Computed values

formula & symmetry & experimental value & theory & remark & result \\
\hline
hafnium indium carbide & R3m & Hf2InC (P63/mmc): density = 11.57 g/cm³ (theoretical density from lattice parameters) & r2SCAN & - & density 11.40 g/cm³; average nearest-neighbor distance ⟨dNN⟩ 2.481 angstrom; unit-cell parameter a 3.305 angstrom; lattice parameter c 22.34 angstrom; average distance from the C site to its 6 nearest neighbors 2.266 angstrom \\
Sn2Cd2As2PSb & C2 & - & r2SCAN & - & density 5.452 g/cm³; average nearest-neighbor distance ⟨dNN⟩ 2.604 angstrom; unit-cell parameter a 13.54 angstrom; unit cell dimension b 6.199 angstrom; lattice parameter c 6.204 angstrom; cell angle beta (conventional cell) 116.5 ° \\
YScCdAg & F-43m & - & r2SCAN & - & density 6.398 g/cm³; average nearest-neighbor distance ⟨dNN⟩ 3.102 angstrom; unit-cell parameter a 7.164 angstrom; average distance from the Cd site to its 8 nearest neighbors 3.102 angstrom \\
NbNiSi & I4/mmm & - & r2SCAN & - & density 7.385 g/cm³; average nearest-neighbor distance ⟨dNN⟩ 2.427 angstrom; unit-cell parameter a 3.563 angstrom; lattice parameter c 12.73 angstrom; average distance from the Nb site to its 9 nearest neighbors 2.725 angstrom \\
Zn3MnSe4 & P-43m & - & r2SCAN & - & density 4.995 g/cm³; average nearest-neighbor distance ⟨dNN⟩ 2.506 angstrom; unit-cell parameter a 5.734 angstrom; average distance from Zn to its 4 nearest neighbors 2.501 angstrom \\
TlAuYLi & F-43m & - & r2SCAN & - & density 10.20 g/cm³; average nearest-neighbor distance ⟨dNN⟩ 2.973 angstrom; unit-cell parameter a 6.866 angstrom; average distance from the Tl site to its 8 nearest neighbors 2.973 angstrom \\
tantalum disilicide & Cmcm & TaSi2 (C40, P6222): density = 9140 kg/m³ & r2SCAN & - & density 8.801 g/cm³; average nearest-neighbor distance ⟨dNN⟩ 2.514 angstrom; unit-cell parameter a 3.535 angstrom; unit cell dimension b 14.22 angstrom; lattice parameter c 3.560 angstrom; average distance from the Ta site to its 10 nearest neighbors 2.706 angstrom \\
ZnCdMg2Te2Se2 & Pmm2 & - & r2SCAN & - & density 4.541 g/cm³; average nearest-neighbor distance ⟨dNN⟩ 2.598 angstrom; unit-cell parameter a 4.344 angstrom; unit cell dimension b 8.781 angstrom; lattice parameter c 6.132 angstrom; average distance from Te to its 4 nearest neighbors 2.741 angstrom \\
HfRu4Pt & F-43m & - & r2SCAN & - & density 13.97 g/cm³; average nearest-neighbor distance ⟨dNN⟩ 2.662 angstrom; unit-cell parameter a 7.178 angstrom; average distance from the Ru site to its 6 nearest neighbors 2.538 angstrom \\
Tl4RbK3S4 & P3m1 & - & r2SCAN & - & density 4.868 g/cm³; average nearest-neighbor distance ⟨dNN⟩ 2.928 angstrom; unit-cell parameter a 8.553 angstrom; lattice parameter c 6.183 angstrom; average distance from Rb to its 3 nearest neighbors 3.188 angstrom; average distance from K to its 3 nearest neighbors 3.068 angstrom \\
TiO3 & Cmcm & - & rVV10 & - & density 3.763 g/cm³; average nearest-neighbor distance ⟨dNN⟩ 1.754 angstrom; unit-cell parameter a 3.970 angstrom; unit cell dimension b 14.34 angstrom; lattice parameter c 2.973 angstrom; mean first-shell distance at the O site 1.878 angstrom \\
InCdSc2 & Fm-3m & - & r2SCAN & - & density 5.973 g/cm³; average nearest-neighbor distance ⟨dNN⟩ 3.059 angstrom; unit-cell parameter a 7.065 angstrom; average distance from the Cd site to its 8 nearest neighbors 3.059 angstrom \\
ScZnGaGe & Pmmm & - & r2SCAN & - & density 6.256 g/cm³; average nearest-neighbor distance ⟨dNN⟩ 2.819 angstrom; unit-cell parameter a 3.956 angstrom; unit cell dimension b 4.017 angstrom; lattice parameter c 4.220 angstrom; average distance from the Ge site to its 12 nearest neighbors 2.875 angstrom \\
Cu2NaRbSe2 & P-3m1 & - & r2SCAN & - & density 4.770 g/cm³; average nearest-neighbor distance ⟨dNN⟩ 2.699 angstrom; unit-cell parameter a 4.144 angstrom; lattice parameter c 9.210 angstrom; average distance from the Rb site to its 12 nearest neighbors 3.544 angstrom \\
AlIn4N4Sb & R3m & - & r2SCAN & - & density 6.223 g/cm³; average nearest-neighbor distance ⟨dNN⟩ 2.146 angstrom; unit-cell parameter a 3.642 angstrom; lattice parameter c 46.27 angstrom; average distance from the N site to its 4 nearest neighbors 2.177 angstrom \\
FeFrF6 & R-3 & - & HSE06 & - & density 4.242 g/cm³; average nearest-neighbor distance ⟨dNN⟩ 1.934 angstrom; unit-cell parameter a 8.070 angstrom; lattice parameter c 8.182 angstrom; average distance from the Fe site to its 6 nearest neighbors 1.743 angstrom \\
MgHg2S3 & Cc & - & r2SCAN & - & density 5.818 g/cm³; average nearest-neighbor distance ⟨dNN⟩ 2.488 angstrom; unit-cell parameter a 7.139 angstrom; unit cell dimension b 12.37 angstrom; lattice parameter c 7.162 angstrom; cell angle beta (conventional cell) 109.6 ° \\
GaAlIn4P4Sb2 & P1 & - & r2SCAN & - & density 4.815 g/cm³; average nearest-neighbor distance ⟨dNN⟩ 2.493 angstrom; unit-cell parameter a 7.301 angstrom; unit cell dimension b 7.301 angstrom; lattice parameter c 7.303 angstrom; average distance from the P site to its 4 nearest neighbors 2.513 angstrom \\
PbB2GeO6 & R-3 & - & HSE06 & - & density 5.962 g/cm³; average nearest-neighbor distance ⟨dNN⟩ 1.545 angstrom; unit-cell parameter a 4.790 angstrom; lattice parameter c 16.71 angstrom; average distance from the Pb site to its 6 nearest neighbors 2.581 angstrom \\
VB4 & Immm & - & r2SCAN & - & density 3.996 g/cm³; average nearest-neighbor distance ⟨dNN⟩ 1.843 angstrom; unit-cell parameter a 2.901 angstrom; unit cell dimension b 4.853 angstrom; lattice parameter c 5.560 angstrom; average distance from the V site to its 12 nearest neighbors 2.208 angstrom \\
TiRu2Ta & Fm-3m & - & r2SCAN & - & density 11.87 g/cm³; average nearest-neighbor distance ⟨dNN⟩ 2.695 angstrom; unit-cell parameter a 6.224 angstrom; average distance from the Ti site to its 8 nearest neighbors 2.695 angstrom \\
Zn3Pd2Sc & P4mm & - & r2SCAN & - & density 8.178 g/cm³; average nearest-neighbor distance ⟨dNN⟩ 2.679 angstrom; unit-cell parameter a 3.255 angstrom; lattice parameter c 8.699 angstrom; average distance from the Sc site to its 14 nearest neighbors 2.972 angstrom \\
AlCr & Cmcm & - & PBEsol & - & density 5.071 g/cm³; average nearest-neighbor distance ⟨dNN⟩ 2.448 angstrom; unit-cell parameter a 2.548 angstrom; unit cell dimension b 9.728 angstrom; lattice parameter c 4.173 angstrom; average distance from the Al site to its 2 nearest neighbors 2.483 angstrom \\
fluorine & P63/m & F2 (solid): density = 1.9 g/cm³ & HSE06+D3 & doubtful: the pseudopotential, basis or grid may have caused an error & density 1.798 g/cm³ \\
NiPtH6 & R-3 & - & r2SCAN & - & density 7.198 g/cm³; average nearest-neighbor distance ⟨dNN⟩ 1.608 angstrom; unit-cell parameter a 4.338 angstrom; lattice parameter c 11.04 angstrom; average distance from the H site to its 2 nearest neighbors 1.634 angstrom \\
InRu3Mg2 & Cmmm & - & PBEsol & - & density 8.453 g/cm³; average nearest-neighbor distance ⟨dNN⟩ 2.664 angstrom; unit-cell parameter a 4.358 angstrom; unit cell dimension b 13.05 angstrom; lattice parameter c 3.222 angstrom; average distance from the Ru site to its 8 nearest neighbors 2.711 angstrom \\
SnSi2Ge & Cm & - & r2SCAN & - & density 4.259 g/cm³; average nearest-neighbor distance ⟨dNN⟩ 2.433 angstrom; unit-cell parameter a 15.20 angstrom; unit cell dimension b 4.058 angstrom; lattice parameter c 7.061 angstrom; cell angle beta (conventional cell) 117.6 ° \\
Ga2AlCo3 & P-3m1 & - & r2SCAN & - & density 8.333 g/cm³; average nearest-neighbor distance ⟨dNN⟩ 2.446 angstrom; unit-cell parameter a 4.009 angstrom; lattice parameter c 4.914 angstrom; average distance from Al to its 8 nearest neighbors 2.458 angstrom; average distance from Ga to its 8 nearest neighbors 2.455 angstrom \\
GaBP2 & Cm & - & r2SCAN & - & density 3.812 g/cm³; average nearest-neighbor distance ⟨dNN⟩ 2.074 angstrom; unit-cell parameter a 6.090 angstrom; unit cell dimension b 10.55 angstrom; lattice parameter c 5.796 angstrom; cell angle beta (conventional cell) 90.06 ° \\
InCuTi & P63/mmc & - & r2SCAN & - & density 7.575 g/cm³; average nearest-neighbor distance ⟨dNN⟩ 2.677 angstrom; unit-cell parameter a 4.449 angstrom; lattice parameter c 5.785 angstrom; average distance from the Ti site to its 14 nearest neighbors 2.940 angstrom \\
SnGe7C4 & C2 & - & r2SCAN & - & density 5.924 g/cm³; average nearest-neighbor distance ⟨dNN⟩ 2.090 angstrom; unit-cell parameter a 4.851 angstrom; unit cell dimension b 16.11 angstrom; lattice parameter c 4.852 angstrom; cell angle beta (conventional cell) 93.38 ° \\
potassium tungstate & Fd-3m & K2WO4 (monoclinic, C2/m): density = 4.208 g/cm³ & r2SCAN & - & density 4.384 g/cm³; average nearest-neighbor distance ⟨dNN⟩ 2.058 angstrom; unit-cell parameter a 9.960 angstrom; average distance from the K site to its 6 nearest neighbors 2.715 angstrom \\